DFT results

| compound | system | method | remark | result |
|---|---|---|---|---|
| bare RuAl(110) | surface Al atom (bonded to 6 Ru and 4 Al, and to Cl of the adsorbate; level with the adsorbate-free surface's top heavy atom; one of 2 alike) beside reacted SnCl4 (split into Cl2Sn (on Ru) and 2 × Cl (on Al and Ru)), coverage 1.00 per nm² | RPBE ΔSCF on r2SCAN+rVV10 geometries | its lab check passed, but had no case like this; its calibration, in a metal, may not carry over; other products may be lower | core-level Al 2p3/2 binding energy (from the Fermi level, calibrated to one measured line) 72.38 eV |
| F/a-Al2O3 at 7.2 F atoms nm⁻² | surface Al atom (bonded to F and 4 O, and to S of the adsorbate; 1.8 Å below the adsorbate-free surface's top heavy atom) beside intact adsorbed H2S, θ = 0.90 nm⁻² | HSE06 ΔSCF on r2SCAN+rVV10 geometries | its lab check passed, but had no case like this; one small patch, and a learned potential made the glass; the surface is metastable, as it has a lower form; its calibration, in a metal, may not carry over; a bond of the surface opens | core-level Al 2p3/2 binding energy (from the vacuum level of the adsorbate-free surface, calibrated to one measured line) 81.74 eV |
| clean NiAl(110) | surface Al atom (bonded to 6 Ni and 4 Al, and to Cl of the adsorbate; level with the adsorbate-free surface's top heavy atom) beside adsorbed atomic Cl, θ = 1.08 nm⁻² | RPBE ΔSCF on r2SCAN+rVV10 geometries | its lab check passed, but had no case like this; its calibration, in a metal, may not carry over | core-level Al 2p3/2 binding energy (from the Fermi level, calibrated to one measured line) 72.90 eV |
| surface of dried amorphous SiO2, with exposed Si atoms under strain and 1.4 free OH per square nanometre | Al atom (bonded to 2 C and Cl, and to O of the surface) of intact adsorbed AlMe2Cl, θ = 0.69 nm⁻² | r2SCAN ΔSCF on r2SCAN+rVV10 geometries | its lab check passed, but had no case like this; one small patch, and a learned potential made the glass; the surface is metastable, as it has a lower form; its calibration, in a metal, may not carry over; at best metastable, as a reacted form is lower | core-level Al 2p3/2 binding energy (from the vacuum level of the adsorbate-free surface, calibrated to one measured line) 79.78 eV |